formula, symmetry, case, functional, γ_surf [J/m²]
Ga2MnWO8, Cmmm, "(100) surface, 9.5 Å film", MACE-MPA-0 (machine-learned potential), 1.36